Simulation summary

Q: What does PBEsol on HSE06 geometries give for the complex formed by Zn at a substitutional site and C at a substitutional site in Si (charge -1, spin 1/2, about Cs symmetry, nucleus: Si with 3 Si at 2.33 to 2.37 Å and 1 Zn at 2.51 Å, with the most spin, mean of 2 alike) (remark: the isotropic part lacks core polarization)?
A: The isotropic hyperfine constant a(²⁹Si) is -89.8 MHz and the anisotropic part b of the silicon-29 hyperfine interaction (where A∥ = a + 2b) is -17.8 MHz.

Task: estimate the DD-PBE0 on HSE06 geometries result for a P substitutional on N in β-Si₃N₄ (charge -1, spin 1/2, on the N site with 3 Si at a mean 1.74 Å, about C1 symmetry, nucleus: Si with 4 N at 1.73 to 1.75 Å, 3.16 Å from the atom with the most spin) (remark: this charge is never the stable one; the isotropic part lacks core polarization).
Answer: isotropic hyperfine constant a(²⁹Si) -82.0 MHz and anisotropic part b of the silicon-29 hyperfine interaction (where A∥ = a + 2b) -3.70 MHz

Q: What does DD-PBE0 on HSE06 geometries give for a P substitutional on Si in quartz (SiO₂) [P3₂21] (charge 0, spin 1/2, about C2 symmetry, nucleus: Si with 4 O at 1.60 to 1.63 Å, 3.06 Å from the atom with the most spin, mean of 2 alike) (remark: this charge is never the stable one; the isotropic part lacks core polarization)?
A: The isotropic hyperfine constant a(²⁹Si) is 0.85 MHz and the anisotropic part b of the silicon-29 hyperfine interaction (where A∥ = a + 2b) is 0.24 MHz.

Q: What does DD-PBE0 on HSE06 geometries give for a Mg substitutional on Si in 4H-SiC (4H polytype, charge -1, spin 1/2, on the quasi-cubic site of Si, about Cs symmetry, nucleus: Si with 4 C at 1.86 to 1.89 Å, 1.86 Å from the atom with the most spin) (remark: the isotropic part lacks core polarization)?
A: The isotropic hyperfine constant a(²⁹Si) is 22.9 MHz and the anisotropic part b of the silicon-29 hyperfine interaction (where A∥ = a + 2b) is 0.30 MHz.